DFT results

Task: estimate the r2SCAN meta-GGA result for the carbon–lithium complex (C_As–Li_i) in zinc-blende GaAs (F-43m, No. 216) (charge 0, atom: Li with 1 C at 2.21 Å, 3 As at 2.49 Å and 6 Ga at 2.62 to 2.95 Å, part of the defect).
Answer: Bader charge of Li (ground state) 0.83 e